the aqueous cleavage of the Si-O bond of SiF2-O in the ring SiF2O(SiH2O)2 (a cluster model of strained SiO2) by F⁻, 3 further explicit waters, etchant at 1 mol/L, associative path / LC-ωPBE-D3(BJ)/SMD//B3LYP-D4 (remark: this method missed its lab check) / activation free energy at 25 °C (largest rise from the reactants or any earlier minimum): 32.8 kJ/mol / log10 of the pseudo-first-order Eyring rate constant per bond in s⁻¹ at 25 °C and 1 mol/L etchant: 7.0
water-induced rupture of the Ge–Ge bond in the model SiGe cluster GeH(GeH3)(SiH3)-GeH3 in aqueous medium, neat H₂O, 3 added explicit H₂O, direct route other than the lowest-lying one located, no intermediate adduct / PBE0-D3(BJ)/SMD//B3LYP-D4 (remark: this method missed its lab check; rough, as a constrained structure stands in for a saddle; ωB97M-V's barriers for Ge and SiGe are far above those from measured etch rates) / activation free energy at 25 °C (largest rise from the reactants or any earlier minimum): 176.8 kJ/mol